Ca5Ag2Sn4 in Pbam was studied in r2SCAN, where its shear modulus equals 24 GPa and its Young's modulus equals 60 GPa.
ordered Sn0.1Ge0.9 in I-4m2, No. 119 was studied in r²SCAN+rVV10, where its density equals 5.41 g/cm³, its energy above competing phases equals 25 meV/atom and its cohesive energy equals 3.98 eV/atom.
Within r2SCAN, the (110) surface of Mn8CoNiPt6 in Cmmm, No. 65 is found to have a surface energy of 2.07 J/m².
Within r²SCAN+rVV10, Cd2Si2SbAs3 in P2221 is found to have a bulk modulus of 65 GPa.
Within r²SCAN+rVV10, Na4CuAgBi2 in C2/m, No. 12 is found to have an energy of formation of -0.30 eV per atom.
BiGaHfSnO8 in Imm2 was studied in r2SCAN, where its bulk modulus equals 193 GPa.
Nb3Pd7Te2 in Immm, No. 71 was studied in r2SCAN, where its net moment equals 0.00 μB per atom.
Y4MgI in P-6m2, No. 187 was studied in r2SCAN, where its shear modulus equals 20 GPa and its Young's modulus equals 51 GPa.
Ti3Au4N2 in P-3m1, No. 164 was studied in r2SCAN (remark: with spin-orbit coupling), where its energy above competing phases equals 53 meV/atom.
Ti2RuBi in P4/nmm, No. 129 was studied in r2SCAN, where its bulk modulus equals 41 GPa.
Within r2SCAN, the (100) surface of NaGaGeO4 in Pna21 is found to have a surface energy of 0.95 J/m².
Mn11O12 in P4/nmm, No. 129 was studied in r²SCAN+U (remark: the magnetic order is undecided), where its net moment equals 0.00 μB per atom.
CsCuThSe3 in Cmcm, No. 63 was studied in HSE06, where its volume equals 31.3 Å³ per atom.
L12 TiRh3 was studied in r2SCAN, where its shear modulus equals 140 GPa and its Young's modulus equals 354 GPa.
NiAl3 in C2/m, No. 12 was studied in r2SCAN, where its volume equals 14.6 Å³ per atom.
Within r²SCAN+rVV10, the (01-12) surface of Li3Sb(OH)6F2 in R-3m, No. 166 is found to have a surface energy of 0.50 J/m².